DFT results

formula  symmetry  theory  E_mix (ref. HfSiO4 and HfGeO4, both I41/amd) [meV/atom]
ordered HfSi0.5Ge0.5O4  #119  SevenNet-l3i5 (machine-learned potential)  4.717